Calculated properties

We ran r2SCAN meta-GGA on amorphous Al₀.₃₇Si₀.₃₄P₀.₂₉Ox (remark: a learned potential made the glass) and found that its ε(0) is 4.33. When amorphous Ge–As–Se (19 at.% Ge, 17 at.% As and 64 at.% Se) is calculated with r2SCAN meta-GGA (remark: a learned potential made the glass), the ε(0) is 8.71.